With LAK on r2SCAN geometries, we obtain for an O atom (neighbours Ga at 1.82 Å (which has 4 O), Zn at 1.92 Å (3 O), Zn at 2.11 Å (6 O), Zn at 2.14 Å (5 O); 5.15 Å from the defect) at an O vacancy holding one H (charge 0; as H on metal; the missing O was bonded to 3 In and 1 Ga; nearest metals Ga at 1.7 Å, In at 2.0 Å, In at 2.3 Å, In at 2.5 Å and Ga at 3.4 Å) in InGaZnO4 with an amorphous structure (remark: not checked against measurements; a learned potential made the glass; this form is never the stable one in HSE06) a ¹⁷O isotropic hyperfine coupling constant of -48.2 MHz, an oxygen-17 principal hyperfine parameter A of smallest magnitude of -37.2 MHz, a ¹⁷O hyperfine principal value (intermediate in magnitude) of -37.3 MHz and a largest-magnitude principal component of the oxygen-17 hyperfine interaction of -70.0 MHz.
Calculations on an O atom (neighbours Ga at 1.86 Å (which has 4 O), Ga at 1.90 Å (4 O), Ga at 2.08 Å (5 O); 1.71 Å from the defect) at an O vacancy (charge +1; the missing O was bonded to 2 Ga and 1 Zn; nearest metals Ga at 1.7 Å, Ga at 2.5 Å, Zn at 2.8 Å, Ga at 3.4 Å and Ga at 3.6 Å) in amorphous GaZnO_x (Ga/Zn = 5/1) with LAK on r2SCAN geometries (remark: not checked against measurements; a learned potential made the glass; it may ionize in a larger cell; this form is never the stable one in HSE06) yield a ¹⁷O isotropic hyperfine coupling constant of -134 MHz, an oxygen-17 principal hyperfine parameter A of smallest magnitude of -125 MHz, a ¹⁷O hyperfine principal value (intermediate in magnitude) of -126 MHz and a largest-magnitude principal component of the oxygen-17 hyperfine interaction of -151 MHz.
With r2SCAN, we obtain for an O atom (neighbours Ga at 1.89 Å (which has 3 O), Ga at 1.89 Å (4 O), Ga at 1.89 Å (3 O); 2.65 Å from the defect) at an O vacancy holding one H (charge 0; as H on metal; the missing O was bonded to 2 Ga and 1 Zn; nearest metals Zn at 1.9 Å, Ga at 2.0 Å, Ga at 2.5 Å, Ga at 2.7 Å and Ga at 3.2 Å) in amorphous GaZnO_x (Ga/Zn = 2/1) (remark: not checked against measurements; a learned potential made the glass; this form is never the stable one in HSE06) a ¹⁷O isotropic hyperfine coupling constant of -74.0 MHz, an oxygen-17 principal hyperfine parameter A of smallest magnitude of -56.0 MHz, a ¹⁷O hyperfine principal value (intermediate in magnitude) of -57.0 MHz and a largest-magnitude principal component of the oxygen-17 hyperfine interaction of -108 MHz.
Calculations on an O atom (neighbours Zn at 1.95 Å (which has 4 O), Zn at 1.99 Å (4 O), In at 2.18 Å (5 O), In at 2.40 Å (5 O); 2.5 Å from the defect) at interstitial H (charge 0; as H on metal; nearest metals Zn at 1.7 Å, Zn at 1.7 Å, Ga at 2.7 Å, Zn at 3.1 Å and In at 3.2 Å) in amorphous In-Ga-Zn-O (In:Ga:Zn = 1:1:2) with LAK on r2SCAN geometries (remark: a learned potential made the glass; the structure isn't a minimum in HSE06; this form is never the stable one in HSE06) yield a ¹⁷O isotropic hyperfine coupling constant of -29.5 MHz, an oxygen-17 principal hyperfine parameter A of smallest magnitude of -12.8 MHz, a ¹⁷O hyperfine principal value (intermediate in magnitude) of -13.2 MHz and a largest-magnitude principal component of the oxygen-17 hyperfine interaction of -62.5 MHz.
With HSE06 on r2SCAN geometries, we obtain for an O atom (neighbours Ga at 1.83 Å (which has 4 O), Ga at 1.86 Å (3 O), Zn at 1.86 Å (4 O); 3.09 Å from the defect) at an O vacancy (charge +1; the missing O was bonded to 2 Ga and 1 Zn; nearest metals Zn at 1.8 Å, Ga at 1.8 Å, Ga at 2.3 Å, Zn at 3.5 Å and In at 3.6 Å) in amorphous In-Ga-Zn-O (In:Ga:Zn = 1:4:1) (remark: not checked against measurements; a learned potential made the glass; this form is never the stable one in HSE06) a ¹⁷O isotropic hyperfine coupling constant of -60.0 MHz, an oxygen-17 principal hyperfine parameter A of smallest magnitude of -49.6 MHz, a ¹⁷O hyperfine principal value (intermediate in magnitude) of -50.1 MHz and a largest-magnitude principal component of the oxygen-17 hyperfine interaction of -80.1 MHz.
Calculations on an O atom (neighbours Ga at 1.86 Å (which has 4 O), Ga at 1.93 Å (3 O), Zn at 1.93 Å (4 O); 2.73 Å from the defect) at an O vacancy (charge +1; the missing O was bonded to 2 Ga and 1 Zn; nearest metals Ga at 1.7 Å, Zn at 2.6 Å, Zn at 3.1 Å, Ga at 3.2 Å and Zn at 3.5 Å) in amorphous In-Ga-Zn-O (In:Ga:Zn = 1:3:6) with HSE06 on r2SCAN geometries (remark: not checked against measurements; a learned potential made the glass; this form is never the stable one in HSE06) yield a ¹⁷O isotropic hyperfine coupling constant of -85.0 MHz, an oxygen-17 principal hyperfine parameter A of smallest magnitude of -77.0 MHz, a ¹⁷O hyperfine principal value (intermediate in magnitude) of -77.0 MHz and a largest-magnitude principal component of the oxygen-17 hyperfine interaction of -101 MHz.
With HSE06 on r2SCAN geometries, we obtain for an O atom (neighbours Ga at 1.82 Å (which has 3 O), Zn at 1.93 Å (4 O), Zn at 1.93 Å (4 O); 2.76 Å from the defect) at an O vacancy (charge +1; the missing O was bonded to 1 In, 1 Ga and 1 Zn; nearest metals Ga at 1.7 Å, In at 2.3 Å, Zn at 2.4 Å, In at 2.9 Å and Zn at 3.2 Å) in amorphous In-Ga-Zn-O (In:Ga:Zn = 4:2:3) (remark: not checked against measurements; a learned potential made the glass; it may ionize in a larger cell; this form is never the stable one in HSE06) a ¹⁷O isotropic hyperfine coupling constant of -66.6 MHz, an oxygen-17 principal hyperfine parameter A of smallest magnitude of -57.1 MHz, a ¹⁷O hyperfine principal value (intermediate in magnitude) of -57.6 MHz and a largest-magnitude principal component of the oxygen-17 hyperfine interaction of -85.2 MHz.
With LAK on r2SCAN geometries, we obtain for an O atom (neighbours Ga at 1.81 Å (which has 4 O), In at 2.05 Å (6 O), In at 2.09 Å (3 O); 3.72 Å from the defect) at an O vacancy holding one H (charge 0; as H on metal; the missing O was bonded to 2 In and 1 Ga; nearest metals Ga at 1.8 Å, In at 2.2 Å, In at 2.3 Å, Ga at 3.0 Å and Ga at 3.4 Å) in amorphous InGaO_x (In/Ga = 1/2) (remark: not checked against measurements; a learned potential made the glass; this form is never the stable one in HSE06) a ¹⁷O isotropic hyperfine coupling constant of -72.0 MHz, an oxygen-17 principal hyperfine parameter A of smallest magnitude of -58.0 MHz, a ¹⁷O hyperfine principal value (intermediate in magnitude) of -59.0 MHz and a largest-magnitude principal component of the oxygen-17 hyperfine interaction of -98.0 MHz.
Calculations on an O atom (neighbours Ga at 1.85 Å (which has 3 O), Ga at 1.92 Å (4 O), Ga at 1.94 Å (4 O); 2.56 Å from the defect) at an O vacancy (charge +1; the missing O was bonded to 1 Ga and 2 Zn; nearest metals Zn at 1.6 Å, Ga at 1.8 Å, Zn at 2.4 Å, Ga at 3.2 Å and Zn at 3.4 Å) in amorphous GaZnO_x (Ga/Zn = 1/2) with r2SCAN (remark: not checked against measurements; a learned potential made the glass; this form is never the stable one in HSE06) yield a ¹⁷O isotropic hyperfine coupling constant of -48.6 MHz, an oxygen-17 principal hyperfine parameter A of smallest magnitude of -37.8 MHz, a ¹⁷O hyperfine principal value (intermediate in magnitude) of -38.1 MHz and a largest-magnitude principal component of the oxygen-17 hyperfine interaction of -70.0 MHz.